First-principles data

[finite-field PBEsol] hydroxyl-terminated hexagonal La2O3(0001) with a surface OH density of 10.0 nm⁻², those unreacted O-H bonds that were held in place (3 per cell) around the step O-H* + MoO2Cl2 → O-MoO2Cl* + HCl, slab model with a cell area of 1.2 nm² (remark: not checked against measurements; one of several forms of this termination; each bond is taken as a local mode): total IR int. of their str. modes (before step, out-of-plane E-field) = 28 km/mol
[finite-field PBEsol] hydroxylated monoclinic HfO2(-111), with 2.3 terminal OH and 2.3 bridging OH per nm², those unreacted O-H bonds that were held in place (3 per cell) around the step O-H* + Si(nPr)Cl3 → O-Si(nPr)Cl2* + HCl, 1.3 nm² cell (remark: not checked against measurements; each bond is taken as a local mode): total IR int. of their str. modes (before step, out-of-plane E-field) = 62 km/mol
[finite-field PBEsol] H/Si(110) (H-capped everywhere but the reacting site), those unreacted Ge-H bonds that were held in place (1 per cell) around the step SiH2Cl* → SiH* + HCl(g) (at two bonded surface atoms (Ge-SiH2Cl and Ge-H)), slab model with a cell area of 1.3 nm² (remark: not checked against measurements; each bond is taken as a local mode): total IR int. of their str. modes (before step, out-of-plane E-field) = 9 km/mol
[finite-field PBEsol] β-Si3N4(0001) with 6.0 NH2 and 6.0 NH per nm², those unreacted N-H bonds that were held in place (23 per cell) around the step N-H* + SiCl4 → N-SiCl3* + HCl, 1.5 nm² cell (remark: not checked against measurements; each bond is taken as a local mode): total IR int. of their str. modes (before step, out-of-plane E-field) = 214 km/mol
[finite-field PBEsol] OH-terminated α-cristobalite SiO2(101) with 4.9 single Si-OH groups per nm², those unreacted O-H bonds that were held in place (1 per cell) around the step O-SiMe3* + WF6 → O-WF5* + SiMe3F (earlier: SiMe3(NMe2) binds at O-H and loses NMe2 as HNMe2), slab model with a cell area of 1.6 nm² (remark: not checked against measurements; the product may have lower forms; each bond is taken as a local mode): combined infrared band strength of their stretches following the step, for polarisation normal to the surface = 2 km/mol
[finite-field PBEsol] hydroxylated α-Al2O3(0001) surface with 15.3 bridging OH groups per nm², those unreacted O-H bonds that were held in place (18 per cell) around the step O-H* + SiH2Cl2 → O-SiH2Cl* + HCl, slab model with a cell area of 1.4 nm² (remark: not checked against measurements; the product may have lower forms; each bond is taken as a local mode): combined infrared band strength of their stretches following the step, for polarisation normal to the surface = 100 km/mol